Simulation summary

With r²SCAN, we obtain for a Lu-for-Sc substitution (site 3 of 3) in Y$_2$Sc$_3$In$_2$N$_7$ [R3m, no. 160] (site fraction 1/9) a unit-cell parameter a of 3.321 angstrom, a unit-cell edge length c of 56.04 angstrom, a mean dopant-site bond length (CN = 6) of 2.337 angstrom and a change in cell volume per atom of 0.728 %.
Calculations on La$_5$Pt$_2$Sn [Fmmm, no. 69] with v2-sregTM yield an electronic density of states near the Fermi level (within about 0.4 eV) of 1.091 states/eV per atom.